Q: What does r²SCAN give for a two-dimensional crystal of Ge$_2$C$_3$ (R3m) (thickness of 2 layers)?
A: The density of states within about 0.2 eV of the Fermi level is 0.120 states/eV per atom.

Q: What does PBE give for Sn2CGe (R3m)?
A: The density of states within about 0.2 eV of the Fermi level is 0.188 states/eV per atom and the mean Fermi velocity is 4.326 10⁵ m/s.

Q: What does PBEsol give for the (100) surface plane of C54 titanium disilicide (Fddd) (4.8 Å slab)?
A: The density of states within about 0.2 eV of the Fermi level is 0.620 states/eV per atom.

Q: What does PBE give for the (100) surface plane of zirconium platinum silicide ZrPtSi$_2$ (Pmn2$_1$) (12.3 Å slab)?
A: The density of states within about 0.2 eV of the Fermi level is 0.342 states/eV per atom.

Q: What does LDA give for a two-dimensional crystal of WMoS$_2$Te$_2$ (Pm) (1-layer slab)?
A: The density of states within about 0.2 eV of the Fermi level is 0.346 states/eV per atom.

Q: What does PBE give for a film with its surfaces parallel to the (110) planes of intermetallic ScAg (thickness t ≈ 12 Å)?
A: The density of states within about 0.2 eV of the Fermi level is 1.017 states/eV per atom.

Q: What does LDA give for a two-dimensional crystal of 3R-niobium diselenide (1-layer slab)?
A: The density of states within about 0.2 eV of the Fermi level is 0.909 states/eV per atom.

Task: estimate the PBEsol result for a two-dimensional crystal of 1T-niobium disulfide (thickness of 2 layers).
Answer: density of states within about 0.2 eV of the Fermi level 0.585 states/eV per atom

Q: What does LDA give for the lithium silicide Li$_2$Si (R$\bar{3}$m)?
A: The density of states within about 0.2 eV of the Fermi level is 0.181 states/eV per atom.

Task: estimate the LDA result for tetragonal rutile vanadium dioxide.
Answer: density of states within about 0.2 eV of the Fermi level 0.557 states/eV per atom, spin polarisation near the Fermi level 78.85 % and largest spin moment on one atom 0.976 μB

Task: estimate the PW91 result for the (010) surface plane of niobium titanium oxide Nb$_3$TiO$_8$ (Cmmm) (6.9 Å slab).
Answer: density of states within about 0.2 eV of the Fermi level 0.691 states/eV per atom

Q: What does RPBE give for the (11$\bar{2}$0) surface plane of TaP (tantalum phosphide) (P$\bar{6}$m2) (9.9 Å slab)?
A: The density of states within about 0.2 eV of the Fermi level is 0.460 states/eV per atom.

Q: What does r²SCAN give for TiGeSi (C2/c)?
A: The density of states within about 0.2 eV of the Fermi level is 0.339 states/eV per atom.

Q: What does r²SCAN give for the (110) surface plane of intermetallic Fe$_5$Co$_4$Ni (P4/mmm) (4.0 Å slab)?
A: The density of states within about 0.2 eV of the Fermi level is 0.646 states/eV per atom, the spin polarisation near the Fermi level is -50.13 % and the largest spin moment on one atom is 3.114 μB.

Q: What does PBE+D3(BJ) give for a two-dimensional crystal of copper tin oxide CuSnO$_2$ (P4mm) (thickness of 4 layers) (remark: doubtful)?
A: The density of states within about 0.2 eV of the Fermi level is 0.383 states/eV per atom.

Task: estimate the PBEsol result for a (100) film of LaCoSi (about 8 Å thick (on the ordered crystal's own axes), with Ga for the outermost Si).
Answer: density of states within about 0.2 eV of the Fermi level 0.892 states/eV per atom

Task: estimate the vdW-DF-cx result for the (010) surface plane of intermetallic Fe$_5$CoNi$_2$ (Cmm2) (5.8 Å slab).
Answer: density of states within about 0.2 eV of the Fermi level 1.014 states/eV per atom, spin polarisation near the Fermi level -57.08 % and largest spin moment on one atom 2.979 μB

Q: What does PBEsol give for the (010) surface plane of tantalum vanadium carbide Ta$_2$VC$_3$ (Immm) (6.5 Å slab) (remark: doubtful)?
A: The density of states within about 0.2 eV of the Fermi level is 0.475 states/eV per atom.

Task: estimate the PBE result for the (11$\bar{2}$0) surface plane of MnNiSeTe (P3m1) (3.9 Å slab) (remark: doubtful).
Answer: density of states within about 0.2 eV of the Fermi level 0.639 states/eV per atom, spin polarisation near the Fermi level 78.21 % and largest spin moment on one atom 3.609 μB

Task: estimate the PBEsol result for the (100) surface plane of ordered NiGe$_{0.5}$Si$_{0.5}$ (P2$_1$) (13.8 Å slab).
Answer: density of states within about 0.2 eV of the Fermi level 0.393 states/eV per atom

Q: What does r²SCAN give for Co4SiGe3 (Cm)?
A: The density of states within about 0.2 eV of the Fermi level is 0.472 states/eV per atom.

Q: What does SCAN give for NbC (niobium carbide) (F$\bar{4}$3m)?
A: The density of states within about 0.2 eV of the Fermi level is 0.419 states/eV per atom and the mean Fermi velocity is 6.076 10⁵ m/s.

Q: What does WC give for the (10-10) surface of SiC (P63/mmc) (7.4 Å film)?
A: The density of states within about 0.2 eV of the Fermi level is 0.420 states/eV per atom.

Q: What does PBE give for the (001) surface of Ti3CN2 (Immm) (18.0 Å film)?
A: The density of states within about 0.2 eV of the Fermi level is 0.378 states/eV per atom.

Q: What does PBE give for the ruthenium nickel germanide RuNiGe$_2$ (P2$_1$/m)?
A: The density of states within about 0.2 eV of the Fermi level is 0.415 states/eV per atom.

Task: estimate the PBEsol result for a (0001) film of HfSn2 (about 13 Å thick, with Ga for the outermost Sn).
Answer: density of states within about 0.2 eV of the Fermi level 0.514 states/eV per atom

Task: estimate the PBE result for the (110) surface of Heusler Ni2MnSn (Fm-3m) (6.4 Å film).
Answer: density of states within about 0.2 eV of the Fermi level 0.616 states/eV per atom, spin polarisation near the Fermi level -15.82 % and largest spin moment on one atom 3.843 μB

Q: What does PBEsol give for the (100) surface plane of silver antimonide Ag$_3$Sb (Pmmn) (7.2 Å slab)?
A: The density of states within about 0.2 eV of the Fermi level is 0.372 states/eV per atom.

Task: estimate the optB88-vdW result for a two-dimensional crystal of Ge$_2$P$_2$Te (P$\bar{3}$m1) (1-layer slab).
Answer: density of states within about 0.2 eV of the Fermi level 0.394 states/eV per atom

Task: estimate the PBEsol result for the (110) surface plane of half-Heusler MnPtSb (8.7 Å slab).
Answer: density of states within about 0.2 eV of the Fermi level 0.352 states/eV per atom, spin polarisation near the Fermi level 55.31 % and largest spin moment on one atom 3.912 μB

Q: What does PBE give for a film with its surfaces parallel to the (11$\bar{2}$0) planes of CaSi$_2$ (calcium disilicide) (ca. 10 Å thick, outermost calcium exchanged for barium)?
A: The density of states within about 0.2 eV of the Fermi level is 0.235 states/eV per atom.

Task: estimate the r2SCAN+D3(BJ) result for a two-dimensional crystal of 1T-vanadium disulfide (thickness of 2 layers).
Answer: density of states within about 0.2 eV of the Fermi level 0.737 states/eV per atom